PBEsol predicts that S diffusion along the Σ7 (321)[-111] symmetric tilt grain boundary in fcc Cu (remark: the same calculation in r2SCAN missed its lab check) has an E<sub>a</sub> along [-111], with any defect formation energy included of 1.37 eV and an E<sub>a</sub> along [1-45], with any defect formation energy included of 1.37 eV.